First-principles data

When BaMnO3 [P-6m2] is calculated with r2SCAN+U, the computed minimum direct energy gap is 2.34 eV.

When ScRhSb [Pnma] is calculated with r²SCAN, the imaginary dielectric function ε2 (interband only) at 3 eV is 13 and the imaginary dielectric function ε2 (interband only) at 5 eV is 8.1.

When CsMgInAs2 (cesium magnesium indium arsenide) [C2/m] is calculated with r2SCAN+rVV10, the electron effective mass mn* (density of states) is 0.20 m_0, the effective DOS Nc (T = 300 K) is 2.3e+18 per cm³, the ΔE to next CB is 0.93 eV, the hole eff. mass is 1.0 m_0, the hole density-of-states effective mass is 3.1 m_0 and the effective density of states for holes at T = 300 K is 1.4e+20 per cm³.

When Mg6Pd5In [Immm] is calculated with r²SCAN, the Pd 4d contribution to N(EF) in states per eV per Pd atom is 0.17, the In 5s contribution to N(EF) in states per eV per In atom is 0.10 and the In 5p contribution to N(EF) in states per eV per In atom is 0.65.

We ran r²SCAN on the Y-Ni-Ru compound Y6NiRu5 [Cmmm] and found that its mean atoms-in-molecules (AIM) charge on Y is 1.50 e, its mean atoms-in-molecules (AIM) charge on Ni is -1.15 e and its mean atoms-in-molecules (AIM) charge on Ru is -1.57 e.

We ran HSE06 on AsCuO4Tl2 [P21] and found that its computed energy gap is 2.9 eV.

We ran r2SCAN shifted to the HSE06 gap on PtP2 (platinum phosphide) [Pnnm] and found that its long-wavelength index of refraction is 4.09, its optical permittivity ε_opt is 16.8, its index of refraction n for 589 nm light is 5.70, its optical birefringence (λ → ∞) is 0.189, its birefringence value (Δn) at λ = 589 nm is 0.800 and its optical absorption edge at 1 μm⁻¹ (direct transitions only) is 1.69 eV.

We ran r²SCAN on ScHfSnC (scandium hafnium tin carbide) [P-6m2] and found that its formation enthalpy is -0.8 eV atom⁻¹.

When Zr5AuBi3 [P63/mcm] is calculated with r²SCAN, the unscreened Drude plasma frequency ħω_p is 2.71 eV, the lowest bare plasma energy over all polarisations is 2.14 eV, the energy of the lowest-lying plasmon is 16.16 eV, the solar absorptivity of the opaque material is 46 %, the daylight transmission at 10 nm thickness is 28 % and the energy width ΔE of the hyperbolic window is 0.00 eV.

We ran r2SCAN+rVV10 on C11H18Cl3N3O3 [Pc] and found that its V/N is 10 Å^3/atom.

We ran HSE06 on Ag4Mo5O17 (silver molybdenum oxide) [P-1] and found that its computed energy gap is 2.8 eV.

We ran r²SCAN on the Sr-Ga-Sn compound Sr4GaSn3 [Pmm2] and found that its elastic stiffness constant C11 is 73.7 GPa, its elastic stiffness constant C12 is 19.8 GPa, its elastic stiffness constant C13 is 18.4 GPa, its elastic stiffness constant C22 is 68.3 GPa, its elastic stiffness constant C23 is 17.8 GPa and its elastic stiffness constant C33 is 69.4 GPa.

When Na5AcBr8 (sodium actinium bromide) [I-4] is calculated with r2SCAN+rVV10, the formation energy relative to the convex hull is 51 meV atom⁻¹, the cohesive energy is 3.44 eV atom⁻¹, the ρ is 4.20 g/cc and the ΔHf (incl. SOC) is -1.914 eV atom⁻¹.

When Sr3YbMn2O8 (strontium ytterbium manganese oxide) [Amm2] is calculated with r2SCAN+U, the Mn–O nearest-neighbor distance is 1.90 angstrom, the Yb–O nearest-neighbor distance is 2.36 angstrom and the Sr–O nearest-neighbor distance is 2.39 angstrom.

When the Cr-Pt-Cu compound CrPt12Cu3 [P4/mmm] is calculated with r²SCAN, the incompressibility is 243 GPa.

We ran r²SCAN on AsPu2S [R-3m] and found that its absorptive part ε2 of the interband dielectric function averaged from 800 to 2500 nm is 20.

When the Sr-Ag-Al compound SrAg5Al2 [Immm] is calculated with r²SCAN, the incompressibility is 67 GPa.

We ran r2SCAN+U on Ba2CoF6 (barium cobalt fluoride) [P-1] and found that its electron effective mass mn* (density of states) is 36 m_0, its effective DOS Nc (T = 300 K) is 5.4e+21 per cm³, its E(next same-spin CB) − E(lowest CB) is 0.95 eV, its spin splitting between the conduction band edges is 0.00 eV, its hole density-of-states effective mass is 19 m_0 and its effective density of states for holes at T = 300 K is 2.2e+21 per cm³.

We ran r²SCAN on FeCoP (iron cobalt phosphide) [P-62m] and found that its real dielectric function ε1(633 nm) is 9.1 and its imaginary dielectric function ε2(633 nm) is 25.

When Ba2Cu2VF12 (barium copper vanadium fluoride) [P-1] is calculated with HSE06, the magnitude of the largest Cu magnetic moment within atomic spheres is 0.81 μB and the magnitude of the largest V magnetic moment within atomic spheres is 0.77 μB.

When the Y-Ru-Ga compound Y5Ru2Ga [I4/mcm] is calculated with r²SCAN, the magnetic moment is 0.0 μB/atom.

We ran r²SCAN on the Sc-Ti-In compound ScTi2In [Cmcm] and found that its magnetic moment is 0.9 μB/atom.

When SrPd4Bi [F-43m] is calculated with r²SCAN, the CIELAB lightness L* is 80, the a* (CIELAB colour) is 6, the CIE 1976 b* coordinate is 7 and the C*ab is 10.

We ran r²SCAN on TiTa3Mo [Cm] and found that its number of electrons in occupied 3d states per Ti atom is 2.8, its mean energy of the filled titanium 3d states measured from the Fermi level is -1.42 eV, its number of electrons in occupied 5d states per Ta atom is 4.0, its mean energy of the filled tantalum 5d states measured from the Fermi level is -1.82 eV, its number of electrons in occupied 4d states per Mo atom is 5.4 and its mean energy of the filled molybdenum 4d states measured from the Fermi level is -1.96 eV.